When Zn3SeTe2 (P-3m1, no. 164) is calculated with r²SCAN, the density of states within about 0.2 eV of the Fermi level is 0.329 states/eV per atom.
We ran DFT-LDA on GePb2C2 (R3m, no. 160) and found that its density of states within about 0.2 eV of the Fermi level is 0.281 states/eV per atom.
When LiNiOS (R3m, no. 160) is calculated with GGA-PBEsol, the density of states within about 0.2 eV of the Fermi level is 0.587 states/eV per atom and the mean Fermi velocity is 2.729 10⁵ m/s.
When CuIn (R-3m, no. 166) is calculated with r²SCAN+D3(BJ), the density of states within about 0.2 eV of the Fermi level is 0.356 states/eV per atom and the mean Fermi velocity is 12.43 10⁵ m/s.
We ran GGA-PBEsol on Au4VO4 (I-42m, no. 121) (uniaxially strained by +1% along [001]) and found that its density of states within about 0.2 eV of the Fermi level is 0.360 states/eV per atom, its energy relative to the unstrained cell is 0.205 meV/atom and its uniaxial stress, positive in tension is 0.532 GPa.
We ran GGA-PBEsol on Gd2TiN3 (Immm, no. 71) (biaxial ε∥ = -1%, (100) plane) and found that its density of states within about 0.2 eV of the Fermi level is 0.287 states/eV per atom, its spin polarisation near the Fermi level is -28.23 %, its largest spin moment on one atom is 6.750 μB, its energy relative to the unstrained cell is 3.343 meV/atom and its mean in-plane stress, positive in tension is -4.075 GPa.
We ran GFN1-xTB (tight binding) on CuBr2 (P4/mmm, no. 123) and found that its density of states within about 0.2 eV of the Fermi level is 0.507 states/eV per atom, its mean Fermi velocity is 4.109 10⁵ m/s, its elastic constant C11 is 152.0 GPa, its elastic constant C12 is 46.25 GPa, its elastic constant C13 is 1.65 GPa and its elastic constant C33 is 21.36 GPa.
We ran r²SCAN on TiTa2NbN4 (P2/m, no. 10) (under 1.5 GPa pressure) and found that its density of states within about 0.2 eV of the Fermi level is 0.423 states/eV per atom.
We ran r²SCAN on ZrPtNi2Si4 (Pm, no. 6) (under 16 GPa pressure) and found that its density of states within about 0.2 eV of the Fermi level is 0.248 states/eV per atom.
When Ta2WMoP4 (Pmm2, no. 25) (+1% strain along the [100] axis, no transverse cell relaxation) is calculated with r²SCAN, the density of states within about 0.2 eV of the Fermi level is 0.436 states/eV per atom, the energy relative to the unstrained cell is 1.471 meV/atom and the uniaxial stress, positive in tension is 3.170 GPa.
We ran GGA-PBE on GaBi (Pm-3m) and found that its density of states within about 0.2 eV of the Fermi level is 0.584 states/eV per atom.
When TaWCo6 (P-6m2, no. 187) (biaxial ε∥ = -1.2%, (11-20) plane) is calculated with GGA-PBEsol, the density of states within about 0.2 eV of the Fermi level is 0.914 states/eV per atom and the energy relative to the unstrained cell is 6.667 meV/atom.
We ran r²SCAN on PtInTl (F-43m) (on the lattice of PtInAl) and found that its density of states within about 0.2 eV of the Fermi level is 0.325 states/eV per atom and its mean Fermi velocity is 12.77 10⁵ m/s.
We ran optB88-vdW on Au2In (P63/mmc) and found that its density of states within about 0.2 eV of the Fermi level is 0.247 states/eV per atom.
We ran GGA-PBE on TiGe (R-3m, no. 166) and found that its density of states within about 0.2 eV of the Fermi level is 0.939 states/eV per atom and its mean Fermi velocity is 3.606 10⁵ m/s.
We ran DFT-LDA on Mn3Fe2Ni5 (P4/mmm, no. 123) (biaxial ε∥ = +1.5%, (001) plane) and found that its density of states within about 0.2 eV of the Fermi level is 0.949 states/eV per atom, its spin polarisation near the Fermi level is -53.66 % and its largest spin moment on one atom is 3.419 μB.
We ran GGA-PBE on Ca2NbWO6 (P4/m, no. 83) (under 8 GPa pressure) and found that its density of states within about 0.2 eV of the Fermi level is 0.292 states/eV per atom.
We ran rSCAN on WC-type NbN (P-6m2) (+2% biaxial strain in the (0001) plane) and found that its density of states within about 0.2 eV of the Fermi level is 0.095 states/eV per atom.
When WPtSe4 (P3m1, no. 156) is calculated with vdW-DF-C09, the density of states within about 0.2 eV of the Fermi level is 0.196 states/eV per atom.
When GaVCGe (P3m1) (at 3 GPa) is calculated with GGA-PBEsol, the density of states within about 0.2 eV of the Fermi level is 0.641 states/eV per atom and the spin polarisation near the Fermi level is 2.66 %.
When hcp La (P63/mmc) is calculated with WC, the density of states within about 0.2 eV of the Fermi level is 1.852 states/eV per atom and the mean Fermi velocity is 3.372 10⁵ m/s.
When CdSnSbBi (R3m, no. 160) (biaxial ε∥ = +0.75%, (0001) plane) is calculated with PBE+SOC, the density of states within about 0.2 eV of the Fermi level is 0.146 states/eV per atom.
We ran DFT-LDA on Al3RhN (Pm-3m, no. 221) (in the unit cell of Fe3RhN) and found that its density of states within about 0.2 eV of the Fermi level is 0.272 states/eV per atom, its shear modulus (Hill average) is 99.71 GPa, its Young's modulus (Hill average) is 272.5 GPa, its elastic constant C11 is 432.9 GPa, its elastic constant C12 is 294.0 GPa and its elastic constant C44 is 127.1 GPa.
We ran r²SCAN+rVV10 on MoSnS4 (P2/m, no. 10) and found that its density of states within about 0.2 eV of the Fermi level is 0.384 states/eV per atom.